First-principles data

Cu2NF in No. 115, -2.4% (001) biaxial strain; PBEsol+D3; density of electronic states g(E) within roughly 0.2 eV on either side of the Fermi level: 0.324 states/eV per atom; average band velocity magnitude at E_F: 3.471 10⁵ m/s
MoSSe, atomically thin sheet, constrained to the GeSSe lattice; PBE (remark: doubtful); density of electronic states g(E) within roughly 0.2 eV on either side of the Fermi level: 0.399 states/eV per atom
Cd4Se3S in Pm-3m, on the lattice of Sn4Se3S; PBEsol (remark: doubtful); density of electronic states g(E) within roughly 0.2 eV on either side of the Fermi level: 0.186 states/eV per atom
ZrNbO4 in No. 115; r2SCAN; density of electronic states g(E) within roughly 0.2 eV on either side of the Fermi level: 0.643 states/eV per atom
Hf5CN4 in R-3m; PBEsol; density of electronic states g(E) within roughly 0.2 eV on either side of the Fermi level: 0.280 states/eV per atom
TaReSe4 in No. 187, constrained to the TiReSe4 lattice; revTPSS; density of electronic states g(E) within roughly 0.2 eV on either side of the Fermi level: 0.749 states/eV per atom
face-centered cubic molybdenum; PBEsol; density of electronic states g(E) within roughly 0.2 eV on either side of the Fermi level: 1.250 states/eV per atom; average band velocity magnitude at E_F: 5.513 10⁵ m/s; energy relative to the body-centred cubic (bcc) structure: 433.1 meV per atom
InCd3 in No. 221; PBEsol; density of electronic states g(E) within roughly 0.2 eV on either side of the Fermi level: 0.333 states/eV per atom; average band velocity magnitude at E_F: 14.50 10⁵ m/s; arithmetic mean of the Voigt and Reuss shear moduli: 6.32 GPa; Hill-averaged Young's modulus: 18.30 GPa; c11: 88.38 GPa; c12: 41.98 GPa
TaMoS4 in P-6m2, -2.4% biaxial strain in the (0001) plane; optB88-vdW; density of electronic states g(E) within roughly 0.2 eV on either side of the Fermi level: 0.388 states/eV per atom
Fe2CoPd in No. 123; r2SCAN (remark: doubtful: it relaxed to a cell whose proportions differ from the given one's by over 8%); density of electronic states g(E) within roughly 0.2 eV on either side of the Fermi level: 0.798 states/eV per atom; average band velocity magnitude at E_F: 3.566 10⁵ m/s; degree of spin polarisation around E_F: -68.18 %; maximum local spin moment: 3.162 μB
ZrTiNbN3 in No. 156, sheared by +3.6% between the [11-20] and [0001] axes; PBEsol; density of electronic states g(E) within roughly 0.2 eV on either side of the Fermi level: 0.397 states/eV per atom; E_strained − E_unstrained: 8.782 meV per atom; τ_shear: 7.616 GPa
Ti2Nb2VN5 in No. 160, +1% (0001) biaxial strain; LDA; density of electronic states g(E) within roughly 0.2 eV on either side of the Fermi level: 0.487 states/eV per atom; E_strained − E_unstrained: 3.054 meV per atom; average in-plane normal stress (+ tensile, − compressive): 5.127 GPa
LiCuO2 in No. 156, sheared by +3.6% between the [11-20] and [0001] axes; PBEsol; density of electronic states g(E) within roughly 0.2 eV on either side of the Fermi level: 1.109 states/eV per atom; average band velocity magnitude at E_F: 1.272 10⁵ m/s
Ag4CuNiSb2 in No. 25; r2SCAN; density of electronic states g(E) within roughly 0.2 eV on either side of the Fermi level: 0.311 states/eV per atom
In4NAs3 in No. 160, +1.2% (10-10) biaxial strain; PBE; density of electronic states g(E) within roughly 0.2 eV on either side of the Fermi level: 0.104 states/eV per atom
WReS2Se2 in No. 187, +1.6% equibiaxial strain in (11-20), other strain components zero; LDA; density of electronic states g(E) within roughly 0.2 eV on either side of the Fermi level: 0.399 states/eV per atom
Ga4Sb3Bi in No. 215; LDA; density of electronic states g(E) within roughly 0.2 eV on either side of the Fermi level: 0.024 states/eV per atom
CuPt-ordered Ga2SbAs in R3m; r2SCAN+D4+SOC (remark: doubtful); density of electronic states g(E) within roughly 0.2 eV on either side of the Fermi level: 0.012 states/eV per atom
TaWS2Se2 in No. 156; r2SCAN+rVV10; density of electronic states g(E) within roughly 0.2 eV on either side of the Fermi level: 0.403 states/eV per atom
SnSi3CGe3 in No. 8; PBEsol; density of electronic states g(E) within roughly 0.2 eV on either side of the Fermi level: 0.181 states/eV per atom
Au3Ag2In2Si3 in Pm; PBEsol; density of electronic states g(E) within roughly 0.2 eV on either side of the Fermi level: 0.317 states/eV per atom
VNbS4, atomically thin sheet; LDA; density of electronic states g(E) within roughly 0.2 eV on either side of the Fermi level: 0.907 states/eV per atom; maximum local spin moment: 0.000 μB
NbWS2Se2, atomically thin sheet, -0.75% in-plane biaxial strain; GFN1-xTB (tight binding); density of electronic states g(E) within roughly 0.2 eV on either side of the Fermi level: 0.670 states/eV per atom; E_strained − E_unstrained: 0.642 meV per atom; mean in-plane 2D stress (positive = tensile): -0.663 N/m
VPF in No. 65, constrained to the NbPF lattice; PW91; density of electronic states g(E) within roughly 0.2 eV on either side of the Fermi level: 0.394 states/eV per atom; degree of spin polarisation around E_F: 60.54 %; maximum local spin moment: 2.305 μB